Formula & Space group & Functional & Total magnetic moment per atom [μB per atom] \\
\hline
rhombohedral Co$_3$Al$_3$Si & R-3m & r2SCAN & 0.20 \\